First-principles data

- L10 CoPt (P4/mmm), dilute Sn solute: r2SCAN (remark: it replaces Co) ΔH_sol at saturation 0.59 eV, solute misfit volume 9.8 Å³ per solute atom
- Ti8GeSi7 (P-1), dilute B solute on Si's site: r2SCAN ΔH_sol at saturation 1.26 eV, solute misfit volume -8.2 Å³ per solute atom
- monoclinic TiGeSi (C2/c, #15), dilute solid solution of gallium: r2SCAN (remark: it replaces Si) ΔH_sol at saturation 0.04 eV, solute misfit volume 3.6 Å³ per solute atom
- Ti6Si2B (P-62m), dilute Cu solute: r2SCAN (remark: it replaces Si) ΔH_sol at saturation 0.81 eV, solute misfit volume 0.8 Å³ per solute atom
- η-AuSn₄ (Ccce, #68), dilute solid solution of titanium: r2SCAN (remark: it replaces Sn) ΔH_sol at saturation 0.81 eV, solute misfit volume -10.2 Å³ per solute atom, impurity moment μ_imp 1.0 μ_B
- Nb4N5 (I4/m), dilute O solute on N's site: r2SCAN ΔH_sol at saturation 1.05 eV, solute misfit volume 1.1 Å³ per solute atom
- tetragonal HoMn₄Al₈ (I4/mmm, #139), dilute solid solution of nickel: r2SCAN (remark: it replaces Mn; 4f moments left out) ΔH_sol at saturation 0.24 eV, solute misfit volume -3.7 Å³ per solute atom, impurity moment μ_imp 0.1 μ_B
- cubic NiCu₃ (Pm3̄m, #221), dilute solid solution of magnesium: r2SCAN (remark: it replaces Cu) ΔH_sol at saturation 0.20 eV, solute misfit volume 4.6 Å³ per solute atom